Simulation summary

monoclinic Ti$_2$Pt$_6$Cu$_3$Ag in Cm, no. 8 | rVV10 (remark: doubtful: it includes the strain energy of another functional's geometry) | mixing enthalpy with respect to Cmmm TiPt$_3$Ag$_2$ and Cmmm TiPt$_3$Cu$_2$: 15.39 meV per atom